Simulation summary

formula, space group, case, method, work function φ [eV]
(3 1 2)-oriented Au4Mg2Sr surface, I4/mmm, -, r²SCAN, 3.77
(11-20)-oriented Al4Fe3Mn2 surface, P-3m1, -, r²SCAN, 4.62
(2 1 1)-oriented AlPd2La2 surface, Immm, -, r²SCAN, 3.19
(0 0 1)-oriented Al4V2Sc surface, I4/mmm, -, r²SCAN, 3.68
Sr4FeO6, R-3c, (11-20) surface, r²SCAN, 2.45
(1 0 0)-oriented W2Si surface, Fddd, -, r2SCAN+rVV10, 4.61
Sc5Te4, I4/m, (110) surface, r2SCAN+rVV10, 3.33
(0 0 1)-oriented Pd2Co surface, Immm, -, r²SCAN, 4.45